Calculated properties

[rev-vdW-DF2//r2SCAN+rVV10] α-cristobalite SiO2(101) at a single-silanol coverage of 4.9 groups/nm², etch step (*CH2)SiF3 + HF(g) + H2O(g) → *CH3 + H2O(g) + SiF4(g) (HF breaking the last Si-C back bond, with H2O as the proton's relay), cell area 1.63 nm² (remark: not checked against measurements): co-adsorption energy of the two reactant molecules (negative if bound) = -1.37 eV, ΔE (separated reactants → separated products) = -1.00 eV, reaction energy before product desorption (relative to isolated reactants) = -1.59 eV, energy change on desorption of both gaseous product molecules = 0.58 eV
[DD-r2SCAN] baddeleyite-type HfO2, complex formed by titanium at the hafnium position and an oxygen vacancy, oxygen site having 3 hafnium neighbours, mean distance 2.08 Å, excess of spin-up over spin-down worth 1 μB at charge +1 and 2 μB at charge 0 (remark: the host also self-traps holes; such values missed their lab check): classical (Franck-Condon) emission energy for radiative hole capture at charge 0 = 3.49 eV, vertical optical ionization energy, hole to the valence band, initial charge state +1 = 5.68 eV
[r2SCAN+rVV10//rev-vdW-DF2] CH3NCH2(ads) → CH3N(ads) + CH2(ads) on Al/Cu-terminated θ CuAl2(101) (remark: not checked against measurements): ΔrE for separately adsorbed species = -0.24 eV
[DD-r2SCAN] zinc-blende GaAs (F-43m), Ga on As's site, net spin 3 μB at charge +1 and 2 μB at charge 0 (remark: the spin is unsure; such values missed their lab check): spectral width of the emission at T = 0 K (e⁻ capture, initial q = +1) = 0.17 eV
[optB88-vdW//rev-vdW-DF2] dissociation of SiH2I2* into SiHI2* and H* on the Si-terminated Mo3Si(110) surface precovered with 8.9 Si atoms/nm², supercell area of 1.35 nm² (remark: the same calculation in rev-vdW-DF2 missed its lab check on clean surfaces' barriers; DFT didn't follow the whole path): forward activation barrier from the adsorbed reactant = 0.26 eV, ETS − E(gas-phase reactant) = -0.50 eV
[HSE] alpha-Al2O3 (R-3c), complex formed by magnesium at the aluminum position and interstitial hydrogen, overall spin moment 1 μB when the defect charge is +1, 0 μB when it is 0, metastable arrangement when it is +1 (remark: one charge is never the lowest (negative U); such values missed their lab check): effective phonon frequency ħΩ for charge state +1 in the +1/0 configuration coordinate diagram = 48 meV, E_rel (q = 0, from the q = +1 geometry) = 1.65 eV, Huang–Rhys factor on the q = 0 potential energy surface, starting from the q = +1 structure = 25, effective phonon frequency ħΩ for charge state 0 in the +1/0 configuration coordinate diagram = 59 meV, spectral width of the emission at T = 0 K (e⁻ capture, initial q = +1) = 0.80 eV
[r²SCAN] intermetallic Ni2Al3 (P-3m1), freestanding 0.76-nm-thick (10-10)-oriented thin film, thickness 7 atomic layers, two Al-terminated surfaces, T = 300 K, I ∥ [1-210], resolved by atomic-sphere weights: relative contribution of atomic layer 1 from the top (aluminum) to the ballistic conductance = 3.6 %, proportion of the total ballistic conductance G_bal on the Al and Ni atoms of plane 2 from the top = 20.2 %, proportion of the total ballistic conductance G_bal on the Al and Ni atoms of plane 3 from the top = 25.4 %, relative contribution of atomic layer 4 from the top (aluminum) to the ballistic conductance = 1.4 %
[RPBE on rescaled r2SCAN geometries] intermetallic Cu3Al (Pmmn), freestanding 1.47-nm-thick (100)-oriented thin film, [010] transport at 300 K, 7 atomic layers, axes labelled so that a is shorter than b (remark: not checked against measurements): ballistic electrical conductance per unit transverse length = 16.8 G₀/nm, Sharvin conductance per unit area = 0.869 ×10¹⁵ S/m², Sharvin conductance per unit area relative to the bulk value = 0.912, fraction of bulk conductivity at the same constant scattering time = 0.785
[RPBE//rev-vdW-DF2] Ir(EtCp)(cod) adsorbed on Ir(111) precovered with 3.7 CO per nm², 1.61 nm² cell, cod: 1,5-cyclooctadiene (remark: the same calculation in rev-vdW-DF2 missed its lab check on clean surfaces; it binds differently on the clean surface): change in adsorbate binding energy from the clean surface (positive = weakened, negative = strengthened) = 0.64 eV
[rev-vdW-DF2] a bilayer of GaSe-type Ga2SSe (Se-Ga-Ga-S from the bottom) on PtSe2 midway between AbC AccA and AbC BaaB stacking, sites lettered from the bottom, anions in capitals, strained to a common lattice (remark: not checked against measurements): potential step (top vacuum minus bottom vacuum) = -95.2 mV
[rev-vdW-DF2] bare Mo(110), band of the C-C stretch of CH bonded to two C and two Mo (mixed with the bend of CH bonded to two C and three Mo; bend of CH bonded to two C and two Mo; one mode per cell) at the reacting site after the step Pt(MeCp)Me3 → Pt(MeCp)Me2* + Me*, 1.1 nm² cell (remark: such values missed their lab check in r2SCAN+rVV10; other bonds also changed, which the equation doesn't show; the product may have lower forms): harmonic frequency ω = 860 cm⁻¹
[r2SCAN-D4//ωB97X-D3(BJ)] gas-phase dissociation Zr(GeH3)(NMe2)3 → Zr(GeH3)(NMe2)2 + NMe2 (remark: not checked against measurements): dissociation energy at 0 K = 3.78 eV
[detailed balance with unit sticking on RPBE//rev-vdW-DF2] CO adsorbed on a Si-terminated ZrSi2(021) slab (axes c < a < b) (remark: the same calculation in rev-vdW-DF2 missed its lab check on binding energies): log10 of the desorption rate constant in s⁻¹ at 200 °C = 8.9, log10 of the desorption rate constant in s⁻¹ at 300 °C = 10.0, log10 of the desorption rate constant in s⁻¹ at 400 °C = 10.8
[RPBE//rev-vdW-DF2] HfSi(210) surface reaction HCN* → CN* + H* (Si-terminated slab, cell edges b < c < a): forward activation barrier from the adsorbed reactant = 0.73 eV, ETS − E(gas-phase reactant) = -0.23 eV
[r²SCAN] tantalum nitride TaN (P-62m), ε phase, (01-10)[0001] shear, other stress components relaxed (remark: past the first instability in r2SCAN): minimum acoustic wave modulus ρv_min² (21% shear strain) = -1339.7 GPa
[r2SCAN+rVV10 on rev-vdW-DF2 geometries] rutile SnO2, clean (110) surface, ordered monolayer of the thiol C7H8S (R-SH → RS* + H*, R = benzyl, H* on a surface anion), packing density 2.33 molecules/nm², 1 per supercell (remark: this kind of calculation missed its lab check; sensitive to the slab's thickness; such changes were mostly too negative): ΔWF upon coating (vacuum-level offset, band bending not included) = -0.92 eV